According to PBEsol ΔSCF on r2SCAN geometries, an O atom (bonded to 2 Hf at 1.99 to 2.00 Å and 1 Ti at 2.04 Å; 2.1 Å into the monoclinic HfO2(001) from the electrode's outer plane) in a stack of HfO2 (monoclinic, (001) orientation) between TiN(111) electrode layers (remark: atoms' shifts narrowly missed their lab check; one small model of the interface; the shift's zero is unsure by a few tenths of an eV) has an O 1s core-electron binding energy shift (ΔCEBE), zeroed at the mean 3 to 5.5 Å from the metal in the monoclinic HfO2(001) layer of -0.42 eV, a ΔE_init(O 1s) relative to the mean binding energy 3–5.5 Å from the metal in monoclinic HfO2(001) of -0.15 eV and a ΔBE_final-state(O 1s) (reference: mean line in m-HfO2(001), 3–5.5 Å from the metal) of -0.27 eV.

At the LAK ΔSCF on r2SCAN geometries level, an O atom (of a hydroxyl; neighbours Ga at 1.95 Å (which has 4 O), Zn at 2.08 Å (4 O), Zn at 2.10 Å (5 O); H at 0.992 Å; 0.99 Å from the defect) at interstitial H (charge -1; as a hydroxyl; nearest metals Ga at 2.3 Å, Ga at 2.4 Å, Zn at 2.6 Å, Zn at 2.6 Å and Zn at 2.6 Å) in amorphous In-Ga-Zn-O (In:Ga:Zn = 2:1:1) (remark: a learned potential made the glass; it may ionize in a larger cell; metals trap two of the electrons, and in HSE06 such forms are almost never as stable as charge +1; without the cell's charged background, about 0.2 eV higher per unit of positive charge) shows an O 1s core-level shift (CLS) from the mean O binding energy in the pristine film of 1.62 eV.

According to LAK ΔSCF on r2SCAN geometries, an O atom (neighbours Ga at 1.81 Å (which has 4 O), Ga at 1.89 Å (5 O), Zn at 2.07 Å (5 O), Zn at 2.43 Å (5 O); 2.55 Å from the defect) at an O vacancy holding one H (charge -1; as H on metal; the missing O was bonded to 1 In, 2 Ga and 1 Zn; nearest metals Ga at 1.6 Å, In at 1.8 Å, Ga at 2.1 Å, Zn at 2.6 Å and Zn at 3.6 Å) in amorphous In-Ga-Zn oxide (In:Ga:Zn = 1:2:1) (remark: not checked against measurements; a learned potential made the glass; metals trap two of the electrons, and in HSE06 such forms are almost never as stable as charge +1; without the cell's charged background, about 0.2 eV higher per unit of positive charge) has an O 1s core-level shift (CLS) from the mean O binding energy in the pristine film of -0.76 eV.

According to HSE06 ΔSCF on r2SCAN geometries, an O atom (neighbours In at 2.08 Å (which has 5 O), In at 2.12 Å (6 O), In at 2.14 Å (6 O)) in amorphous form of In2O3 (defect-free quenched configuration #2) (remark: not checked against measurements; a learned potential made the glass) has an O 1s core-level shift (CLS) from the mean O binding energy in the pristine film of -0.05 eV.